Simulation summary

non-crystalline HfO₂ with 6.7 surface OH groups per square nanometer, reaction O-H* + HfCl4 → O-HfCl3* + HCl at a full inhibitor layer of 1,2,4-triazole (bound by triazole + OH* → C2H2N3* + H2O; 4.2 per nm²), less one molecule per cell,, 1.19 nm² cell, gas at 10 Pa | transition-state theory on HSE06-D3(BJ)//r2SCAN+rVV10 (remark: not checked against measurements; an unconfirmed saddle; one patch of a glass that a learned potential made; with estimated vibrations) | Arrhenius activation energy for reaction from the adsorbed state (250 °C): 1.25 eV | log k (base 10, k in s⁻¹) for the surface reaction from the adsorbed state at 250 °C: 1.1 | base-10 logarithm of the reactive sticking coefficient, 250 °C: -1.9
α-cristobalite SiO₂(101) with a surface OCH₃ density of 4.9 nm⁻², reaction Ru(tmm)(CO)3 → Ru(tmm)(CO)2* + CO (Ru(tmm)(CO)3 = tricarbonyl(trimethylenemethane)ruthenium), 1.63 nm² cell, gas at 10 Pa | transition-state theory on r2SCAN+rVV10 (remark: this method missed its lab check on sticking probabilities) | Arrhenius activation energy for reaction from the adsorbed state (250 °C): 1.78 eV | log10 of the forward prefactor in s⁻¹ at 250 °C, with the adsorbed state as the initial state: 12.9 | log k (base 10, k in s⁻¹) for the surface reaction from the adsorbed state at 250 °C: -4.3 | lg(k_rev/s⁻¹), T = 250 °C: 8.9 | base-10 logarithm of the reactive sticking coefficient, 250 °C: -17.2
clean ruthenium (0001) surface, reaction Rh(acac)3 → C15H20O6Rh* + H* (by C-H scission; Rh(acac)3 = tris(acetylacetonato)rhodium) at a full inhibitor layer of aniline (bound by aniline → C6H6N* + ½ H2; 1.9 per nm²), less one molecule per cell,, 1.57 nm² cell, gas at 10 Pa | transition-state theory on optB88-vdW//r2SCAN+rVV10 (remark: not checked against measurements; with estimated vibrations) | Arrhenius activation energy for reaction from the adsorbed state (250 °C): 0.37 eV | log k (base 10, k in s⁻¹) for the surface reaction from the adsorbed state at 250 °C: 9.5 | lg(k_rev/s⁻¹), T = 250 °C: 7.3 | base-10 logarithm of the reactive sticking coefficient, 250 °C: 0.0
bare TiN(100) slab, reaction MoO2Cl2 → MoO2Cl* + Cl* at a full inhibitor layer of iodoethane (bound by EtI → C2H5* + I*; 1.7 per nm²), less one molecule per cell,, 1.78 nm² cell, gas at 10 Pa | transition-state theory on r2SCAN+rVV10 (remark: not checked against measurements; an unconfirmed saddle; its electronic state is in doubt; with estimated vibrations) | Arrhenius activation energy for reaction from the adsorbed state (400 °C): 1.33 eV | log10 of the forward prefactor in s⁻¹ at 400 °C, with the adsorbed state as the initial state: 13.2 | log k (base 10, k in s⁻¹) for the surface reaction from the adsorbed state at 400 °C: 3.3 | lg(k_rev/s⁻¹), T = 400 °C: 10.2 | log10 of the site-normalized forward reaction rate in s⁻¹ at 400 °C, treating the reaction as irreversible: 3.2
clean copper (111) surface, reaction C12H28NSi* + H2O → SiMe2(nOct)(NMe2) + OH* at a full inhibitor layer of (dimethylamino)dimethyl(octyl)silane (bound by SiMe2(nOct)(NMe2) → SiC12H28N* + ½ H2; 1.3 per nm²), 1.48 nm² cell, gas at 10 Pa | transition-state theory on optB88-vdW//r2SCAN+rVV10 (remark: r2SCAN+rVV10 missed its lab check on layers' densities and losses; crowded by its periodic images) | Arrhenius activation energy for reaction from the adsorbed state (250 °C): 0.82 eV | log k (base 10, k in s⁻¹) for the surface reaction from the adsorbed state at 250 °C: 3.2 | lg(k_rev/s⁻¹), T = 250 °C: -0.4 | base-10 logarithm of the reactive sticking coefficient, 250 °C: -8.9
bare W(110), reaction CH3S* + H2O → MeSH + OH* at a full inhibitor layer of methanethiol (bound by MeSH → CH3S* + ½ H2; 8.1 per nm²), 1.48 nm² cell, gas at 10 Pa | transition-state theory on rev-vdW-DF2//r2SCAN+rVV10 (remark: r2SCAN+rVV10 missed its lab check on layers' densities and losses; a higher saddle may lie on the way; other bonds change too) | Arrhenius activation energy for reaction from the adsorbed state (250 °C): 1.36 eV | log k (base 10, k in s⁻¹) for the surface reaction from the adsorbed state at 250 °C: -2.1 | lg(k_rev/s⁻¹), T = 250 °C: 12.6 | base-10 logarithm of the reactive sticking coefficient, 250 °C: -16.0
amorphous MoO₃ with 4.1 × 10¹⁴ OH/cm² (model of Mo native oxide), reaction [C2H5O]* + HfCl4 → Cl* + [C2H5O]HfCl3 at a full inhibitor layer of ethanol (bound by EtOH + OH* → C2H5O* + H2O; 3.4 per nm²), 1.46 nm² cell, gas at 10 Pa | transition-state theory on r2SCAN+rVV10 (remark: not checked against measurements; from a constrained structure, not a true saddle; one patch of a glass that a learned potential made; with estimated vibrations) | Arrhenius activation energy for reaction from the adsorbed state (250 °C): 1.14 eV | log10 of the forward prefactor in s⁻¹ at 250 °C, with the adsorbed state as the initial state: 13.1 | log k (base 10, k in s⁻¹) for the surface reaction from the adsorbed state at 250 °C: 2.1 | lg(k_rev/s⁻¹), T = 250 °C: 9.6 | base-10 logarithm of the reactive sticking coefficient, 250 °C: -0.1
β-Si3N4(0001) with 6.0 OH and 6.0 NH per nm², carrying the product of O-H* + Ru(dmpd)2 → O-Ru(dmpd)* + Hdmpd, reaction Ru(dmpd)* + H2 → RuH* + Hdmpd, 1.50 nm² cell, gas at 10 Pa | transition-state theory on r2SCAN+rVV10 (remark: not checked against measurements; a spin crossing wasn't calculated; the precursor's own reaction is doubtful; the saddle may be that of another motion; the slab has a lower form) | Arrhenius activation energy for reaction from the adsorbed state (250 °C): 0.42 eV | log10 of the forward prefactor in s⁻¹ at 250 °C, with the adsorbed state as the initial state: 13.9 | log k (base 10, k in s⁻¹) for the surface reaction from the adsorbed state at 250 °C: 9.9 | lg(k_rev/s⁻¹), T = 250 °C: 11.4 | log10 of the site-normalized forward reaction rate in s⁻¹ at 250 °C, treating the reaction as irreversible: 1.3
bare Mo(110), reaction [C8H18O3P]* + Mo(CO)6 → [C8H18O3P]Mo(CO)5* + CO at a full inhibitor layer of octylphosphonic acid (bound by OctPO3H2 → PC8H18O3* + ½ H2; 5.9 per nm²), 1.54 nm² cell, gas at 10 Pa | transition-state theory on optB88-vdW//r2SCAN+rVV10 (remark: not checked against measurements; from a constrained structure, not a true saddle; with estimated vibrations) | Arrhenius activation energy for reaction from the adsorbed state (250 °C): 12.06 eV | log k (base 10, k in s⁻¹) for the surface reaction from the adsorbed state at 250 °C: -107.2 | base-10 logarithm of the reactive sticking coefficient, 250 °C: -120.0
hydroxylated wurtzite ZnO(0001), with 5.6 bridging OH per nm², reaction Ru(EtCp)2 → Ru(EtCp)* + EtCp* (Ru(EtCp)2 = bis(ethylcyclopentadienyl)ruthenium), 1.08 nm² cell, gas at 10 Pa | transition-state theory on r2SCAN+rVV10 (remark: this method missed its lab check on sticking probabilities; crowded by its periodic images; the polar slab has an unscreened field; the saddle covers only part of the step) | Arrhenius activation energy for reaction from the adsorbed state (250 °C): 1.54 eV | log10 of the forward prefactor in s⁻¹ at 250 °C, with the adsorbed state as the initial state: 13.0 | log k (base 10, k in s⁻¹) for the surface reaction from the adsorbed state at 250 °C: -1.8 | lg(k_rev/s⁻¹), T = 250 °C: 2.0 | log10 of the site-normalized forward reaction rate in s⁻¹ at 250 °C, treating the reaction as irreversible: -5.1
clean tantalum (110) surface, reaction Ru(EtCp)2 → C14H17Ru* + H* (by C-H scission; Ru(EtCp)2 = bis(ethylcyclopentadienyl)ruthenium), 1.23 nm² cell, gas at 10 Pa | transition-state theory on rev-vdW-DF2//r2SCAN+rVV10 (remark: this method missed its lab check on sticking probabilities; the adsorbed molecule has a nearly broken bond; with estimated vibrations) | Arrhenius activation energy for reaction from the adsorbed state (250 °C): 0.83 eV | log k (base 10, k in s⁻¹) for the surface reaction from the adsorbed state at 250 °C: 6.1
a-TiO₂ substrate with 4.1 OH per nm² after the Ru(PhEt)(Et-chd) precursor has reacted with a surface O-H group to give bound O-Ru(PhEt)(Et-chd·H), reaction Ru(PhEt)(Et-chd·H)* + H2 → Ru(Et-chd·H)(H2)* + PhEt (with the co-reactant's H-H bond parted), 1.46 nm² cell, gas at 10 Pa | transition-state theory on rev-vdW-DF2//r2SCAN+rVV10 (remark: not checked against measurements; a lower path may exist; an approximate top, which may be no true saddle; one patch of a glass that a learned potential made; the precursor's own reaction is doubtful) | Arrhenius activation energy for reaction from the adsorbed state (250 °C): 1.30 eV | log k (base 10, k in s⁻¹) for the surface reaction from the adsorbed state at 250 °C: -0.7 | base-10 logarithm of the reactive sticking coefficient, 250 °C: -13.3
silicon (100)-(2×1) surface in which every dimer carries one NH₂ group and one hydrogen atom (NH₂ always on the same side of the row), reaction Si-H* + Ru(tmm)(CO)3 → Si-Ru(CO)3(tmm·H)* (Ru(tmm)(CO)3 = tricarbonyl(trimethylenemethane)ruthenium) at a full inhibitor layer of butanethiol (bound by BuSH + NH2* → C4H9S* + NH3; 3.4 per nm²), less one molecule per cell,, 1.18 nm² cell, gas at 10 Pa | transition-state theory on HSE06-D3(BJ)//r2SCAN+rVV10 (remark: not checked against measurements; its electronic state is in doubt; with estimated vibrations) | Arrhenius activation energy for reaction from the adsorbed state (250 °C): 1.63 eV | log k (base 10, k in s⁻¹) for the surface reaction from the adsorbed state at 250 °C: -3.3 | lg(k_rev/s⁻¹), T = 250 °C: -0.2 | log10 of the site-normalized forward reaction rate in s⁻¹ at 250 °C, treating the reaction as irreversible: -12.1
non-crystalline Al₂O₃ with 7.2 surface OH groups per square nanometer, reaction O-H* + MoO2Cl2 → O-MoO2Cl* + HCl at a full inhibitor layer of (dimethylamino)dimethyl(3,3,3-trifluoropropyl)silane (bound by SiMe2(C2H4CF3)(NMe2) + H* → SiC5H10F3* + C2H7N; 1.8 per nm²), less one molecule per cell,, 1.11 nm² cell, gas at 10 Pa | transition-state theory on ωB97M-V//r2SCAN+rVV10 (remark: not checked against measurements; one patch of a glass that a learned potential made; the slab has a lower form; with estimated vibrations) | Arrhenius activation energy for reaction from the adsorbed state (400 °C): 0.98 eV | log k (base 10, k in s⁻¹) for the surface reaction from the adsorbed state at 400 °C: 5.9 | lg(k_rev/s⁻¹), T = 400 °C: 10.0 | base-10 logarithm of the reactive sticking coefficient, 400 °C: -1.1